Calculated properties

With DFT-PBE, we obtain for a neutral Al-on-P antisite in Al2PAs in P-4m2 (32-atom cell) an average outward displacement of the defect's nearest neighbors of 0.144 angstrom and a maximum displacement of a host atom from its unrelaxed position of 0.232 angstrom.
With DFT-r2SCAN, we obtain for a neutral Sn_Ge center in ordered Si0.5Ge0.25Sn0.25 in P3m1 (36-site supercell) an average outward displacement of the defect's nearest neighbors of 0.133 angstrom and a maximum displacement of a host atom from its unrelaxed position of 0.146 angstrom.
Calculations on a neutral S_Ni center in nickel sulfide (NiS) in P-3m1 (36-site supercell) with DFT-PBE yield an average outward displacement of the defect's nearest neighbors of 0.068 angstrom and a maximum displacement of a host atom from its unrelaxed position of 0.093 angstrom.
Calculations on a neutral Vac_Zr center (site 4 of 4) in Zr4Hf2CN5 in P3m1 (36-site supercell) with DFT-PBEsol yield an average outward displacement of the defect's nearest neighbors of 0.079 angstrom and a maximum displacement of a host atom from its unrelaxed position of 0.098 angstrom.
Calculations on a neutral Vac_Si center in β-Si3N4 (28-site supercell) with DFT-PBE yield an average outward displacement of the defect's nearest neighbors of 0.131 angstrom and a maximum displacement of a host atom from its unrelaxed position of 0.196 angstrom.
With DFT-PBE, we obtain for a neutral Vac_Mo center in tantalum molybdenum nitride (TaMoN2) in P-3m1 (36-site supercell) an average outward displacement of the defect's nearest neighbors of 0.051 angstrom and a maximum displacement of a host atom from its unrelaxed position of 0.164 angstrom.
Calculations on a neutral Vac_Ge center (site 2 of 3) in ordered Ge0.75Si0.25 in P-6m2 (32-site supercell) with DFT-r2SCAN yield an average outward displacement of the defect's nearest neighbors of -0.138 angstrom and a maximum displacement of a host atom from its unrelaxed position of 0.385 angstrom.
With DFT-PBEsol, we obtain for a neutral Vac_In center in spinel In2ZnO4 in Fd-3m (28-site supercell) an average outward displacement of the defect's nearest neighbors of 0.176 angstrom and a maximum displacement of a host atom from its unrelaxed position of 0.202 angstrom.
Calculations on a neutral Si vacancy (site 2 of 2) in GeSi5N8 in I-4 (28-atom cell) with DFT-PBEsol yield an average outward displacement of the defect's nearest neighbors of 0.182 angstrom and a maximum displacement of a host atom from its unrelaxed position of 0.229 angstrom.
Calculations on a neutral Sb_Te center in SbTe2 in P-3m1 (27-site supercell) with DFT-PBEsol yield an average outward displacement of the defect's nearest neighbors of -0.048 angstrom and a maximum displacement of a host atom from its unrelaxed position of 0.093 angstrom.
Calculations on a neutral Vac_Ti center in intermetallic TiTaAl6 in Cmmm (32-site supercell) with DFT-r2SCAN yield an average outward displacement of the defect's nearest neighbors of -0.002 angstrom and a maximum displacement of a host atom from its unrelaxed position of 0.114 angstrom.
With DFT-PBE, we obtain for a neutral Ga vacancy (site 1 of 3) in Ga3AlAs4 in P3m1 (32-atom cell) an average outward displacement of the defect's nearest neighbors of -0.188 angstrom and a maximum displacement of a host atom from its unrelaxed position of 0.247 angstrom.
With DFT-PBEsol, we obtain for a neutral Vac_Se center in lead selenide (PbSe) in I4/mmm (+1% biaxial strain in the (001) plane, 32-atom supercell) an average outward displacement of the defect's nearest neighbors of -0.035 angstrom and a maximum displacement of a host atom from its unrelaxed position of 0.064 angstrom.
Calculations on a neutral Vac_Sn center in rubidium tin oxide (Rb2Sn2O3) in R-3m (28-site supercell) with DFT-PBE yield an average outward displacement of the defect's nearest neighbors of 0.311 angstrom and a maximum displacement of a host atom from its unrelaxed position of 0.475 angstrom.
With DFT-PBE, we obtain for a neutral Zn_Hf center in C15 Zn2Hf (24-site supercell) an average outward displacement of the defect's nearest neighbors of 0.004 angstrom and a maximum displacement of a host atom from its unrelaxed position of 0.122 angstrom.
With DFT-PBE, we obtain for a neutral Vac_Hf center in cobalt hafnium silicide (Co2HfSi2) in I4/mmm (-1.5% biaxial strain in the (001) plane of the ordered structure, 25-atom supercell) an average outward displacement of the defect's nearest neighbors of -0.003 angstrom and a maximum displacement of a host atom from its unrelaxed position of 0.082 angstrom.